Simulation summary

Calculations on monoclinic Cs4RhO5 (P2_1/m, No. 11) with r²SCAN yield a maximum magnetic moment on an individual atom of 0.35 μ_B and a saturation magnetic polarisation J_s of 0.05 T. Calculations on La2GaGe2 (Immm) with r²SCAN+rVV10 (remark: the magnetic order is undecided) yield a maximum magnetic moment on an individual atom of 0.07 μ_B, a saturation magnetic polarisation J_s of 0.04 T, a Fermi-level spin polarization magnitude of 25 % and a min(E_non-FM) − E_FM of 3 meV per magnetic atom. With r²SCAN+U, we obtain for Li2FeScO4 (Imma) a maximum magnetic moment on an individual atom of 4.00 μ_B, a saturation magnetic polarisation J_s of 0.00 T and a min(E_non-FM) − E_FM of -6 meV per magnetic atom. Calculations on tetragonal Pu5AsS4 (I4/m, No. 87) with r²SCAN yield a maximum magnetic moment on an individual atom of 5.03 μ_B, a saturation magnetic polarisation J_s of 1.39 T, a Fermi-level spin polarization magnitude of 74 % and a min(E_non-FM) − E_FM of 13 meV per magnetic atom.